Computed values

crystal & symmetry & theory & remark & mixing enthalpy with respect to Pm NbMo4CuAl2 and Pm NbMo4PtAl2 [meV per atom] \\
\hline
Nb2Mo8CuPtAl4 & Cm & HSE06 hybrid DFT & doubtful: it includes the strain energy of another functional's geometry & -10.58 \\